DFT results

We ran r²SCAN + Landauer transport on the hcp-Ru Σ7 (0001) twist GB with Mn at the boundary (substitutional at Ru site, 2.26 solute atoms/nm²) (remark: this method missed its lab check on pure metals' clean boundaries; the functionals differ widely on the added resistance; what a magnetic solute adds depends strongly on the functional; may not be converged) and found that its change in specific resistance relative to the clean grain boundary is 0.101 fΩ m², its Sharvin-corrected specific resistance is 0.728 fΩ m², its average electron reflection coefficient is 55.1 % and its area-normalised Landauer conductance, G/A is 0.7569 ×10¹⁵ S/m².
We ran LAK + Landauer transport on tin at a Σ7 (321)[$\bar{1}$11] symmetrical tilt grain boundary in face-centered cubic rhodium (substitutional at Rh site, 1.23 solute atoms/nm²) (remark: the same calculation in r2SCAN missed its lab check on pure metals' clean boundaries; may not be converged) and found that its change in specific resistance relative to the clean grain boundary is 0.028 fΩ m², its Sharvin-corrected specific resistance is 0.522 fΩ m², its average electron reflection coefficient is 54.9 % and its area-normalised Landauer conductance, G/A is 1.050 ×10¹⁵ S/m².
We ran LAK + Landauer transport on Cu at the Σ11 (113) symmetric tilt boundary about [1$\bar{1}$0] in fcc Al (substitutional at Al site, 2.52 solute atoms/nm²) (remark: the same calculation in r2SCAN missed its lab check on pure metals' clean boundaries; may not be converged) and found that its change in specific resistance relative to the clean grain boundary is 0.047 fΩ m², its Sharvin-corrected specific resistance is 0.408 fΩ m², its average electron reflection coefficient is 36.5 % and its area-normalised Landauer conductance, G/A is 0.8955 ×10¹⁵ S/m².
When Ru-for-Ti substitution at the (131) twin boundary of C54-TiSi$_{2}$ (2.74 at./nm² of solute, a < b < c) is calculated with LAK + Landauer transport (remark: the same calculation in r2SCAN missed its lab check on pure metals' clean boundaries; may not be converged), the change in specific resistance relative to the clean grain boundary is 0.82 fΩ m², the Sharvin-corrected specific resistance is 2.73 fΩ m², the average electron reflection coefficient is 63.2 % and the area-normalised Landauer conductance, G/A is 0.2311 ×10¹⁵ S/m².
We ran PBEsol + Landauer transport on Sn solute at the Σ5 (210)[001] STGB in bcc W (substitutional at W site, 1.11 solute atoms/nm²) (remark: the same calculation in r2SCAN missed its lab check on pure metals' clean boundaries; may not be converged) and found that its change in specific resistance relative to the clean grain boundary is 0.040 fΩ m², its Sharvin-corrected specific resistance is 1.37 fΩ m², its average electron reflection coefficient is 56.2 % and its area-normalised Landauer conductance, G/A is 0.4093 ×10¹⁵ S/m².
We ran LAK + Landauer transport on the Σ9(221)[1$\bar{1}$0] STGB in CsCl-type RuAl with W substituted for Ru (solute coverage 1.25 atoms/nm²) (remark: the same calculation in r2SCAN missed its lab check on pure metals' clean boundaries; may not be converged) and found that its change in specific resistance relative to the clean grain boundary is 0.32 fΩ m², its Sharvin-corrected specific resistance is 1.22 fΩ m², its average electron reflection coefficient is 62.7 % and its area-normalised Landauer conductance, G/A is 0.5133 ×10¹⁵ S/m².
When the bcc Mo Σ7(321)[$\bar{1}$11] symmetric tilt GB with Ni solute (substitutional at Mo site, 5.38 solute atoms/nm²) is calculated with PBEsol + Landauer transport (remark: the same calculation in r2SCAN missed its lab check on pure metals' clean boundaries; the solute changed the boundary's structure; may not be converged), the change in specific resistance relative to the clean grain boundary is 0.224 fΩ m², the Sharvin-corrected specific resistance is 0.962 fΩ m², the average electron reflection coefficient is 54.3 % and the area-normalised Landauer conductance, G/A is 0.5638 ×10¹⁵ S/m².